Simulation summary

Crystal; Symmetry; System; Theory; Remark; Result
α-Al2O3; R-3c; substitutional indium impurity at the aluminum site (InAl), charge-state-specific ground-state geometry; DD-r2SCAN; "the supercell may bias an open shell's anisotropy; not checked against measurements"; "lowest principal value of the elastic dipole (positive if it expands the crystal) (charge +1, Fermi level at the valence band top) 16.3 eV; middle principal value of the elastic dipole (positive if it expands the crystal) (charge +1, Fermi level at the valence band top) 19.4 eV; highest principal value of the elastic dipole (positive if it expands the crystal) (charge +1, Fermi level at the valence band top) 22.6 eV"
one F atom on free-standing graphene with a six-atom hole (one ring) whose 6 rim atoms each carry one F; -; -; r2SCAN+rVV10; barely checked against measurements; "binding energy (at its deepest site, against the free atom, positive if bound) 2.61 eV; energy relative to ½ F2 (at its deepest site) -1.77 eV; energy relative to an adatom on the pristine sheet (at its deepest site) -1.10 eV"
gaseous RhMe2; -; name: dimethylrhodium; binary-encounter-Bethe (BEB) theory on Hartree-Fock orbitals with an ωB97M-V threshold; not checked against measurements; total electron-impact ionization cross section at 10 eV 0.263 Å²
layered hexagonal (held flat) Zn0.67Mg0.33O with Be on 4.17% of the cation sites; -; stress-free, one quasi-random Zn30Mg16Be2O48 cell; HSE06 on r2SCAN+rVV10 geometries; this method missed its lab check; calculated band gap (counting any defect levels) 3.29 eV
amorphous gallium-zinc oxide (2:1 Ga:Zn); -; Zn atom (bonded to 4 O at 1.93 to 2.04 Å), quenched sample no. 8, free of defects; HSE06 on r2SCAN geometries; "such values missed their lab check; a learned potential made the glass"; quadrupole coupling C_Q of ⁶⁷Zn -20.5 MHz
a single C adatom on Rh(100); -; -; r2SCAN+rVV10; "this method missed its lab check on barriers; the program warned about an electronic state"; hopping diffusion barrier in the easiest direction 1.432 eV
IrO2; P42/mnm; rhodium interstitial defect (Rh_i); RPBE on r2SCAN geometries; not checked against measurements; solution energy (against bulk Rh) 4.98 eV
AlN; P63mc; ordered alloy with Te on 1 of 8 N sites, wurtzite phase, neutral Al8N7Te cell with P3m1 symmetry, under uniaxial tensile stress in the [0001] direction; r²SCAN; -; magnetic moment (per 16-atom cell, at 8.8% tensile strain) 1 μB
CF3C(O)O* dissociation to CF2C(O)O* + F* at the (100) surface of iridium; -; -; rev-vdW-DF2; not checked against measurements; reaction energy (each species adsorbed separately) -0.01 eV
HfS2 (P-3m1) with 4.17% Ta substitution for Hf (6.2×10²⁰ cm⁻³); -; bulk layered crystal, periodic neutral dopants, undoped r2SCAN+rVV10 lattice, site symmetry -3m; r2SCAN+rVV10; "not checked against measurements; another form is close in energy, and other methods may prefer it"; "lattice strain perpendicular to c if the cell were freed -0.283 %; linear lattice strain per dopant density -2.96 Å³; calculated change in the band gap from the dopants' lattice strain alone -0.019 eV"
free-standing (110)-cut membrane of rutile-structured TiO2 (P42/mnm) comprising 6 cationic layers; -; Al,F co-doped 2×1 cell, 1 Al on Ti and 1 F on O per 38 Å² cell, bare, dopants in the second cation layer; LDA on r2SCAN+rVV10 geometries; the same calculation in r2SCAN+rVV10 missed its lab check; segregation energy from the film's middle (negative if favorable) -0.159 eV per Al
amorphous indium-zinc oxide (1:5 In:Zn); -; "O atom (bonded to 4 Zn; 3.03 Å from the defect) at an O vacancy with one H 3.5 Å away (charge -1; as H on metal; the missing O was bonded to 1 In and 3 Zn; the metals nearest to the vacant site are In at 1.6 Å, Zn at 1.9 Å, Zn at 2.6 Å, Zn at 2.6 Å and Zn at 3.0 Å)"; r²SCAN; "such values missed their lab check; a learned potential made the glass; metals trap two of the electrons, and in HSE06 such forms are almost never as stable as charge +1; includes a lasting rearrangement of the glass"; "quadrupole coupling C_Q of ¹⁷O -2.53 MHz; field-gradient asymmetry η 0.65"
atomic Cl on the Si-terminated PtSi(011) surface; -; axes b < a < c, 1.3 Cl atoms/nm², most stable site; BEEF-vdW on rescaled rev-vdW-DF2 geometries; the same calculation in rev-vdW-DF2 missed its lab check on pure metals; adsorption energy (Cl taken from gaseous HCl minus ½ H2, negative if exothermic) -1.51 eV
monoclinic ZrO2; P21/c; tantalum–vacancy defect pair (TaZr–VO), charge -1, on the O site with 4 Zr at 2.15 to 2.27 Å, atom: Zr with 6 O at 2.11 to 2.23 Å, 2.1 Å from the defect; PBEsol ΔSCF on r2SCAN geometries; "such values missed their lab check, which had only other elements; less sure, as charge may have moved towards the hole"; core-level Zr 3d binding-energy shift (relative to the perfect crystal) -1.55 eV
TaSi2; P6222; free-standing 0.97 nm diameter [10-10] nanowire, 42 atoms per unit cell, composition Ta14Si28; RPBE on rescaled r2SCAN geometries; "this method missed its lab check on elements' work functions; partly reconstructed from the ideal cut"; work function 4.25 eV
Ga_As near the interface of pseudomorphic In0.5Ga0.5As on InP(001); -; 3.8 Å into In0.5Ga0.5As from interface no. 1, site having 2 Ga and 2 In atoms as bonding partners; r²SCAN; "one site in one model; shallow levels aren't counted"; stable charge across the gap of In0.5Ga0.5As 0.00 e